Within HSE06 on r2SCAN geometries, an H atom (of a hydroxyl; nearest O at 0.986 and 1.73 Å; its O has Ga at 2.01 Å (which has 5 O), In at 2.18 Å (4 O)) at interstitial H (charge -1; as a hydroxyl; nearest metals Zn at 2.3 Å, Ga at 2.3 Å, In at 2.6 Å, Ga at 2.7 Å and Ga at 3.2 Å) in am-InGaZnO$_{4}$ (remark: such values missed their lab check, which had only other elements; a learned potential made the glass; it may ionize in a larger cell; metals trap two of the electrons, and in HSE06 such forms are almost never as stable as charge +1; includes a lasting rearrangement of the glass) is found to have a quadrupolar coupling C_Q(²H) of 0.228 MHz and an electric field gradient asymmetry parameter of 0.07.

A pair made of the Al vacancy and a F atom occupying an O lattice site in corundum (aluminum oxide) (charge -1, spin 1/2, about C1 symmetry, nucleus: O with 4 Al at 1.86 to 2.08 Å, 2.3 Å from the atom with the most spin) was studied in DD-PBE0 on HSE06 geometries, where its isotropic ¹⁷O hyperfine constant A$_{iso}$ equals -34.1 MHz, its ¹⁷O axial hyperfine parameter b with A∥ = a + 2b equals -20.0 MHz, its ¹⁷O quadrupolar coupling constant C$_{Q}$ equals 3.20 MHz and its local spin population from Voronoi analysis equals 0.113 electrons.